Calculated properties

Calculations on tetragonal CaFe2PSi(100) (space group I4mm) (slab thickness = 7.7 Å) with r2SCAN yield a magnetic moment of 0.61 Bohr magnetons per atom.
With MACE-MPA-0 (machine-learned potential), we obtain for tetragonal CaSbSr (space group I4/mmm) (remark: without LO-TO splitting) a highest optical phonon frequency at Γ of 198 1/cm.
Calculations on NbAs2 (space group C2/m) with PBEsol yield a formation energy per atom of -0.60 eV per atom.
With r2SCAN, we obtain for a neutral Cu vacancy (V_{Cu}) (site 3 of 4) in monoclinic Au3Cu8 (space group C2/m) (supercell size: 33 atoms) an electronic density of states near the Fermi level (within about 0.4 eV) of 0.295 states/eV per atom.
Calculations on triclinic Bi3SbSc2Te9 (space group P1) with HSE06+D3(BJ) yield a calculated widest band gap in the vicinity of the Fermi level of 1.349 eV and a calculated HOMO-LUMO gap of 1.349 eV.
Calculations on cubic monocalcium silicate perovskite with DD-RSH-CAM yield a calculated widest band gap in the vicinity of the Fermi level of 7.635 eV and a calculated HOMO-LUMO gap of 7.635 eV.
Calculations on a (010) film of In2Sc3Se6 (roughly 12 angstroms thick, using the ordered phase's crystallographic axes, outermost indium atoms replaced by gallium) with HSE06 yield an electronic density of states near the Fermi level (within about 0.2 eV) of 0.185 states/eV per atom.
With PBEsol, we obtain for a neutral Mo vacancy (site 2 of 2) in Nb5Mo3 (space group P4/mmm) (32-atom cell, Nb-rich) a defect formation enthalpy ΔH_f of 2.76 eV.